[r²SCAN] amorphous In-Ga-O with In:Ga = 1:1, Ga atom (bonded to 4 O; 3.84 Å from the defect) at interstitial H (charge +1; as a hydroxyl; nearest metals In at 2.5 Å, Ga at 2.7 Å, In at 2.7 Å, In at 2.8 Å and Ga at 2.9 Å) (remark: such values missed their lab check; a learned potential made the glass): quadrupole coupling C_Q of ⁷¹Ga = -16.7 MHz, field-gradient asymmetry η = 0.81